{"formula": "AlAs", "case": "copper interstitial, net charge +1 e", "xc": "DFT-r2SCAN", "shortest Cu–As distance around Cu (×4) [Å]": 2.49, "Cu–As bond-stretching stiffness for each of the 4 As atoms closest to Cu [eV/Å²]": 2.4, "shortest Cu–Al distance around Cu (×6) [Å]": 2.89, "Cu–Al bond-stretching stiffness for each of the 6 Al atoms closest to Cu [eV/Å²]": 0.6}